DFT results

Q: What does DFT-r2SCAN give for an O atom (bonded to 2 In and 1 Ga; 2.96 Å from the defect) at an O vacancy (charge 0; the missing O was bonded to 2 In and 1 Zn; nearest metals In at 2.0 Å, Zn at 2.3 Å, In at 2.6 Å, Zn at 2.6 Å and In at 3.0 Å) in amorphous In-Ga-Zn oxide (In:Ga:Zn = 2:1:3) (remark: not checked against measurements; a learned potential made the glass; it may ionize in a larger cell; with the core hole its sign may differ)?
A: The initial-state oxygen 1s core-electron binding energy minus its mean value in the film without defects is -0.26 eV and the initial-state O 1s core-level shift (CLS) from the same atom's binding energy in the pristine structure is 0.12 eV.

Task: estimate the DFT-r2SCAN result for an O atom (bonded to 3 In; 2.79 Å from the defect) at interstitial H (charge +1; as a hydroxyl; nearest metals In at 2.5 Å, In at 2.5 Å, In at 2.7 Å, Ga at 2.7 Å and Ga at 2.7 Å) in amorphous indium-gallium oxide (1:2 In:Ga) (remark: not checked against measurements; a learned potential made the glass; without the cell's charged background, about 0.2 eV higher per unit of positive charge; with the core hole its sign may differ).
Answer: initial-state oxygen 1s core-electron binding energy minus its mean value in the film without defects -0.72 eV and initial-state O 1s core-level shift (CLS) from the same atom's binding energy in the pristine structure 0.09 eV

Q: What does DFT-r2SCAN give for an O atom (bonded to 1 Ga and 2 Zn; 3.92 Å from the defect) at an O vacancy (charge 0; the missing O was bonded to 1 Ga and 3 Zn; nearest metals Zn at 1.6 Å, Zn at 1.7 Å, Ga at 1.8 Å, Zn at 2.3 Å and Zn at 3.5 Å) in amorphous gallium-zinc oxide (1:2 Ga:Zn) (remark: not checked against measurements; a learned potential made the glass; with the core hole its sign may differ)?
A: The initial-state oxygen 1s core-electron binding energy minus its mean value in the film without defects is -0.82 eV and the initial-state O 1s core-level shift (CLS) from the same atom's binding energy in the pristine structure is -0.02 eV.

Q: What does DFT-r2SCAN give for an O atom (neighbours Zn at 1.91 Å (which has 5 O), Zn at 1.96 Å (4 O), In at 2.12 Å (5 O); 2.52 Å from the defect) at interstitial H (charge -1; as H on metal; nearest metals Zn at 1.8 Å, In at 1.9 Å, Zn at 2.3 Å, Zn at 2.9 Å and In at 3.5 Å) in amorphous indium-zinc oxide (2:1 In:Zn) (remark: not checked against measurements; a learned potential made the glass; usually not the lowest form at this charge; without the cell's charged background, about 0.2 eV higher per unit of positive charge; with the core hole its sign may differ)?
A: The initial-state oxygen 1s core-electron binding energy minus its mean value in the film without defects is -0.35 eV and the initial-state O 1s core-level shift (CLS) from the same atom's binding energy in the pristine structure is -0.61 eV.

Task: estimate the DFT-r2SCAN result for an O atom (bonded to 2 In and 2 Zn; 3.66 Å from the defect) at interstitial H (charge -1; as a hydroxyl; nearest metals Zn at 2.4 Å, Zn at 2.5 Å, In at 2.7 Å, In at 2.9 Å and In at 3.0 Å) in amorphous multicomponent oxide with In, Ga and Zn cations in a mole ratio of 2:1:2 (remark: not checked against measurements; a learned potential made the glass; it may ionize in a larger cell; metals trap two of the electrons, and in HSE06 such forms are almost never as stable as charge +1; includes a lasting rearrangement of the glass; without the cell's charged background, about 0.2 eV higher per unit of positive charge; with the core hole its sign may differ).
Answer: initial-state oxygen 1s core-electron binding energy minus its mean value in the film without defects 0.34 eV and initial-state O 1s core-level shift (CLS) from the same atom's binding energy in the pristine structure 0.00 eV

Task: estimate the DFT-r2SCAN result for an O atom (bonded to 3 Ga; 3.49 Å from the defect) at an O vacancy holding one H (charge -1; as H on metal; the missing O was bonded to 1 In, 2 Ga and 1 Zn; nearest metals In at 1.6 Å, Ga at 2.0 Å, Ga at 2.1 Å, Zn at 2.7 Å and Ga at 3.5 Å) in amorphous multicomponent oxide with In, Ga and Zn cations in a mole ratio of 2:3:1 (remark: not checked against measurements; a learned potential made the glass; it may ionize in a larger cell; metals trap two of the electrons, and in HSE06 such forms are almost never as stable as charge +1; without the cell's charged background, about 0.2 eV higher per unit of positive charge; with the core hole its sign may differ).
Answer: initial-state oxygen 1s core-electron binding energy minus its mean value in the film without defects -0.06 eV and initial-state O 1s core-level shift (CLS) from the same atom's binding energy in the pristine structure -0.04 eV

Q: What does DFT-r2SCAN give for an O atom (neighbours Ga at 1.91 Å (which has 4 O), Zn at 2.00 Å (3 O), In at 2.13 Å (5 O); 2.35 Å from the defect) at an O vacancy with one H 3.7 Å away (charge -1; as H on metal; the missing O was bonded to 1 In, 1 Ga and 2 Zn; the metals nearest to the vacant site are Zn at 1.6 Å, In at 2.0 Å, In at 2.2 Å, Zn at 2.3 Å and Ga at 3.0 Å) in amorphous multicomponent oxide with In, Ga and Zn cations in a mole ratio of 4:2:3 (remark: not checked against measurements; a learned potential made the glass; it may ionize in a larger cell; metals trap two of the electrons, and in HSE06 such forms are almost never as stable as charge +1; without the cell's charged background, about 0.2 eV higher per unit of positive charge; with the core hole its sign may differ)?
A: The initial-state oxygen 1s core-electron binding energy minus its mean value in the film without defects is -0.11 eV and the initial-state O 1s core-level shift (CLS) from the same atom's binding energy in the pristine structure is -0.95 eV.

Task: estimate the DFT-r2SCAN result for an O atom (bonded to 2 Ga and 2 Zn; 3.13 Å from the defect) at an O vacancy holding two H (charge +2; as one H on metal and a hydroxyl; the missing O was bonded to 1 Ga and 3 Zn; nearest metals Zn at 1.8 Å, Zn at 1.9 Å, Ga at 2.2 Å, Zn at 2.9 Å and Ga at 3.3 Å) in amorphous multicomponent oxide with In, Ga and Zn cations in a mole ratio of 1:3:2 (remark: not checked against measurements; a learned potential made the glass; without the cell's charged background, about 0.2 eV higher per unit of positive charge; with the core hole its sign may differ).
Answer: initial-state oxygen 1s core-electron binding energy minus its mean value in the film without defects 0.96 eV and initial-state O 1s core-level shift (CLS) from the same atom's binding energy in the pristine structure -0.02 eV

Task: estimate the DFT-r2SCAN result for an O atom (bonded to 2 In and 1 Ga; 2.82 Å from the defect) at interstitial H (charge -1; as H on metal; nearest metals Zn at 1.7 Å, In at 1.8 Å, In at 2.6 Å, In at 3.3 Å and Ga at 3.7 Å) in amorphous multicomponent oxide with In, Ga and Zn cations in a mole ratio of 3:2:1 (remark: not checked against measurements; a learned potential made the glass; usually not the lowest form at this charge; without the cell's charged background, about 0.2 eV higher per unit of positive charge; with the core hole its sign may differ).
Answer: initial-state oxygen 1s core-electron binding energy minus its mean value in the film without defects -0.64 eV and initial-state O 1s core-level shift (CLS) from the same atom's binding energy in the pristine structure -0.27 eV

Task: estimate the DFT-r2SCAN result for an O atom (bonded to 2 In and 1 Ga; 3.64 Å from the defect) at interstitial H (charge +1; as a hydroxyl; nearest metals Ga at 2.3 Å, In at 2.4 Å, Ga at 2.6 Å, In at 3.0 Å and In at 3.4 Å) in amorphous indium-gallium oxide (2:1 In:Ga) (remark: not checked against measurements; a learned potential made the glass; without the cell's charged background, about 0.2 eV higher per unit of positive charge; with the core hole its sign may differ).
Answer: initial-state oxygen 1s core-electron binding energy minus its mean value in the film without defects -0.29 eV and initial-state O 1s core-level shift (CLS) from the same atom's binding energy in the pristine structure 0.09 eV

Q: What does DFT-r2SCAN give for an O atom (bonded to 3 In; 3.00 Å from the defect) at an O vacancy holding one H (charge +1; as H on metal; the missing O was bonded to 3 In; nearest metals In at 1.9 Å, In at 2.0 Å, In at 2.1 Å, In at 3.6 Å and In at 3.7 Å) in amorphous indium-zinc oxide (5:1 In:Zn) (remark: not checked against measurements; a learned potential made the glass; without the cell's charged background, about 0.2 eV higher per unit of positive charge; with the core hole its sign may differ)?
A: The initial-state oxygen 1s core-electron binding energy minus its mean value in the film without defects is 0.08 eV and the initial-state O 1s core-level shift (CLS) from the same atom's binding energy in the pristine structure is 0.19 eV.

Q: What does DFT-r2SCAN give for an O atom (bonded to 4 In; 3.64 Å from the defect) at interstitial H (charge +1; as a hydroxyl; nearest metals In at 2.6 Å, Ga at 2.7 Å, In at 2.7 Å, In at 2.9 Å and In at 3.0 Å) in amorphous multicomponent oxide with In, Ga and Zn cations in a mole ratio of 3:1:1 (remark: not checked against measurements; a learned potential made the glass; without the cell's charged background, about 0.2 eV higher per unit of positive charge; with the core hole its sign may differ)?
A: The initial-state oxygen 1s core-electron binding energy minus its mean value in the film without defects is -0.03 eV and the initial-state O 1s core-level shift (CLS) from the same atom's binding energy in the pristine structure is 0.19 eV.